DFT results

Within r2SCAN meta-GGA, orthorhombic ordered Cd0.5Zn0.5GeO3 in Pbca (remark: or more) is found to have a hole mass in the heaviest direction of 50 mₑ.
Within r2SCAN+rVV10, InHfS4Cl in Pmmn (remark: or more) is found to have a hole mass in the heaviest direction of 50 mₑ.
Within r2SCAN+rVV10, half-Heusler ScPtSb in F-43m is found to have a hole mass in the heaviest direction of 0.35 mₑ, a holes' distance to the next band at their edge of 0.00 eV, an electrons' least distance to the next band, among the states near their edge of 0.79 eV, a holes' least distance to the next band, among the states near their edge of 0.00 eV and a mean mass of the heavier carrier of 1.06 mₑ.
Within a calculation of effective masses (r2SCAN on HSE06+D3's structure, without spin-orbit coupling), orthorhombic hafnium nitride bromide in Pmmn is found to have a hole mass in the heaviest direction of 35.24 mₑ, a holes' distance to the next band at their edge of 0.64 eV, an electrons' least distance to the next band, among the states near their edge of 1.01 eV and a holes' least distance to the next band, among the states near their edge of 0.60 eV.